According to rSCAN, VNb5Sn2 (space group P-4m2) (remark: doubtful: the cells may differ in a second way, such as a distortion that only some of them made, so their differences needn't come from the stated change) has an average DOS within approximately ±0.2 eV of the Fermi level of 1.421 states/eV per atom.

At the LDA level, HfPt2Se6 (space group C2/m) shows a formation energy from the elements of -0.65 eV/atom.

At the MACE-MPA-0 (machine-learned potential) level, the copper iron aluminum oxide Cu2FeAlO4 (space group P-31m, No. 162) shows a speed of sound (shear waves, polycrystal) of 3.310 km s⁻¹ and a Debye temperature Θ_D from the average sound velocity of 491.2 K.

At the r2SCAN level, Hg3ZnS2Se2 (space group P3m1) (-0.5% uniaxial strain along [1-100]) shows a computed E_g of 0.00 eV.

According to MACE-MPA-0 (machine-learned potential), the Y-Ni-Pb compound YNiPb2 (space group Cmcm, No. 63) has a V/N of 25.0 Å³/atom.

At the r2SCAN+D3(BJ) level, GeS2SnTe2 (space group P-3m1, No. 164) shows a reflectivity R(λ = 589 nm) of 34.82 %, a refractive index at 589 nm of 2.997, an imaginary part of the refractive index at 589 nm of 1.555, a refractive index at 193 nm of 1.336 and an imaginary part of the refractive index at 193 nm of 2.278.

According to r2SCAN+D3(BJ), C3H8ClNO4 (space group P21/c) (at 2 GPa) (remark: doubtful) has a m_h* (harmonic average over directions) of 4.058 m_e.

At the PBEsol level, Sc6Pd2Ga3Sn (space group I4mm) shows an average DOS within approximately ±0.4 eV of the Fermi level of 0.723 states/eV per atom.